First-principles data

formula  case  theory  remark  result
isolated Ta⁰–Ta⁰ atom pair  state: lowest found, energy reference: free atoms  scalar-relativistic ωB97M-V  not checked against measurements  interaction energy (0.9 Å apart) 435.2 eV; interaction energy (1 Å apart) 256.0 eV
isolated neutral S–Y atom pair  state: lowest found, energy reference: free atoms  scalar-relativistic ωB97M-V  not checked against measurements  interaction energy (1.8 Å apart) -0.872 eV; interaction energy (2 Å apart) -4.132 eV
isolated neutral Ar–Co atom pair  state: lowest found, energy reference: free atoms  scalar-relativistic PBE0  not checked against measurements  interaction energy (1.8 Å apart) 2.468 eV; interaction energy (2 Å apart) 1.243 eV; interaction energy (2.2 Å apart) 0.701 eV; interaction energy (2.4 Å apart) 0.471 eV; interaction energy (2.6 Å apart) 0.358 eV; interaction energy (2.8 Å apart) 0.259 eV
isolated neutral Sn–Tl atom pair  state: lowest found, energy reference: free atoms  scalar-relativistic ωB97M-V  not checked against measurements; lacks spin-orbit coupling, which matters here  interaction energy (2 Å apart) 3.906 eV; interaction energy (2.2 Å apart) 0.817 eV; interaction energy (2.4 Å apart) -0.792 eV; interaction energy (2.6 Å apart) -1.480 eV
isolated neutral B–N atom pair  state: lowest found, energy reference: free atoms  scalar-relativistic r2SCAN  not checked against measurements  interaction energy (0.6 Å apart) 66.16 eV; interaction energy (0.7 Å apart) 35.14 eV; interaction energy (0.8 Å apart) 16.42 eV; interaction energy (0.9 Å apart) 5.686 eV; interaction energy (1 Å apart) -0.230 eV; interaction energy (1.1 Å apart) -3.147 eV
isolated neutral Os–Bi atom pair  state: lowest found, energy reference: free atoms  scalar-relativistic PBE0  not checked against measurements; lacks spin-orbit coupling, which matters here  interaction energy (1.2 Å apart) 157.1 eV; interaction energy (1.3 Å apart) 102.7 eV; interaction energy (1.4 Å apart) 67.04 eV; interaction energy (1.5 Å apart) 43.28 eV; interaction energy (1.6 Å apart) 27.74 eV; interaction energy (1.8 Å apart) 9.271 eV
isolated neutral He–Ir atom pair  state: lowest found, energy reference: free atoms  scalar-relativistic LDA  not checked against measurements; lacks spin-orbit coupling, which matters here  interaction energy (0.6 Å apart) 139.3 eV; interaction energy (0.7 Å apart) 79.35 eV; interaction energy (0.8 Å apart) 45.92 eV; interaction energy (0.9 Å apart) 26.44 eV; interaction energy (1 Å apart) 14.87 eV; interaction energy (1.1 Å apart) 8.031 eV
isolated neutral Si–Br atom pair  state: lowest found, energy reference: free atoms  scalar-relativistic LDA  not checked against measurements  interaction energy (1.1 Å apart) 59.84 eV; interaction energy (1.2 Å apart) 38.78 eV; interaction energy (1.3 Å apart) 24.01 eV; interaction energy (1.4 Å apart) 13.84 eV; interaction energy (1.5 Å apart) 6.972 eV; interaction energy (1.6 Å apart) 2.419 eV
isolated neutral La–Ta atom pair  state: lowest found, energy reference: free atoms  scalar-relativistic r2SCAN  not checked against measurements  interaction energy (0.4 Å apart) 8659.4 eV; interaction energy (0.45 Å apart) 5974.4 eV; interaction energy (0.5 Å apart) 4268.3 eV; interaction energy (0.6 Å apart) 2331.3 eV; interaction energy (0.7 Å apart) 1329.2 eV; interaction energy (0.8 Å apart) 785.4 eV
isolated Al⁰–Al⁰ atom pair  state: lowest found, energy reference: free atoms  scalar-relativistic CCSD(T)  not checked against measurements  interaction energy (0.35 Å apart) 1117.3 eV; interaction energy (0.4 Å apart) 816.5 eV; interaction energy (0.45 Å apart) 624.1 eV; interaction energy (0.5 Å apart) 495.4 eV; interaction energy (0.6 Å apart) 291.5 eV; interaction energy (0.7 Å apart) 171.3 eV
isolated neutral O–Sb atom pair  state: lowest found, energy reference: free atoms  scalar-relativistic r2SCAN  not checked against measurements  interaction energy (0.5 Å apart) 834.3 eV; interaction energy (0.6 Å apart) 468.8 eV; interaction energy (0.7 Å apart) 276.8 eV; interaction energy (0.8 Å apart) 170.9 eV; interaction energy (0.9 Å apart) 108.3 eV; interaction energy (1 Å apart) 67.83 eV
isolated neutral P–Ga atom pair  state: lowest found, energy reference: free atoms  scalar-relativistic ωB97M-V  not checked against measurements  interaction energy (1.8 Å apart) -0.114 eV; interaction energy (2 Å apart) -1.588 eV
isolated neutral Ga–Y atom pair  state: lowest found, energy reference: free atoms  scalar-relativistic LDA  not checked against measurements  interaction energy (0.7 Å apart) 582.7 eV; interaction energy (0.8 Å apart) 342.2 eV; interaction energy (0.9 Å apart) 212.6 eV; interaction energy (1 Å apart) 136.8 eV; interaction energy (1.1 Å apart) 89.35 eV; interaction energy (1.2 Å apart) 58.64 eV
isolated neutral As–Hf atom pair  state: lowest found, energy reference: free atoms  scalar-relativistic LDA  not checked against measurements  interaction energy (0.35 Å apart) 8213.1 eV; interaction energy (0.4 Å apart) 5553.8 eV; interaction energy (0.45 Å apart) 3893.7 eV; interaction energy (0.5 Å apart) 2799.6 eV; interaction energy (0.6 Å apart) 1485.6 eV; interaction energy (0.7 Å apart) 813.8 eV
isolated neutral K–Ca atom pair  state: lowest found, energy reference: free atoms  scalar-relativistic LDA  not checked against measurements  interaction energy (1.8 Å apart) 6.565 eV; interaction energy (2 Å apart) 3.760 eV; interaction energy (2.2 Å apart) 2.323 eV; interaction energy (2.4 Å apart) 1.534 eV; interaction energy (2.6 Å apart) 1.032 eV; interaction energy (2.8 Å apart) 0.691 eV
an isolated pair of neutral P and S atoms  lowest electronic state found, relative to the separate atoms  scalar-relativistic Hartree-Fock  not checked against measurements  interaction energy (1.5 Å apart) 3.172 eV; interaction energy (1.6 Å apart) 0.392 eV; interaction energy (1.8 Å apart) -1.726 eV